Computed values

Compound, Symmetry, Case, Functional, Remark, Result, observed
ordered Si0.5Ge0.5, #166, uniaxially strained by +2% along [11-20], PBE, -, calculated band gap 0.27 eV, "Si0.5Ge0.5 (alloy, amorphous): optical gap = 1.45 eV (film, hydrogenated a-Si,Ge:H, about 50 at.% Ge, glow discharge, Tauc plot)"
Al2Cu, P4/mmm, at 9 GPa, PBEsol, -, density of states within about 0.2 eV of the Fermi energy 0.265 states/eV per atom; enthalpy relative to the I4/mmm phase 154.2 meV per atom, -
Cs2CdPbF6, Fm-3m, -, LDA, -, Hill shear modulus 22.84 GPa; Young's modulus E in the Hill approximation 61.57 GPa; C11 132.8 GPa; C12 34.85 GPa; C44 12.93 GPa, -
Ti3SeS2, #8, uniaxially strained by -1.6% along [100], PBEsol, doubtful, density of states within about 0.2 eV of the Fermi energy 0.192 states/eV per atom, -
TaVSe5, I4mm, at 1 GPa, PBEsol, -, volume 35.4 Å^3/atom, -
LiCaMg2, #123, "+3.6% biaxial strain parallel to (001), zero out-of-plane strain", MACE-MPA-0 (machine-learned potential), -, strain energy 9.034 meV per atom; half-trace of the in-plane stress tensor (compression negative) 1.444 GPa, -
cesium lithium chromate, #216, -3% (111) biaxial strain, PBE, -, conduction-band effective mass 3.49 m_e, -
CsLuSeTe, #25, -, PET-OMat-S (machine-learned potential), -, volume 46.9 Å^3/atom, -
sodium hexafluoroscandate, #225, -, r2SCAN, -, calculated band gap 6.63 eV, -
ScTaB2, Pmn21, "+1.5% uniaxial strain along [010], other dimensions held", PET-MAD-S 1.6 (machine-learned potential), -, strain energy 2.856 meV per atom; longitudinal stress in uniaxial tension (+) or compression (−) 5.003 GPa, -
Se, C2/m, at 4 GPa, PBEsol, -, ⟨v_F⟩ 6.060 10⁵ m/s; enthalpy relative to the P3221 phase 55.26 meV per atom, -
CrOsO5, #15, -, r2SCAN, -, largest on-site spin moment 1.680 Bohr magnetons, -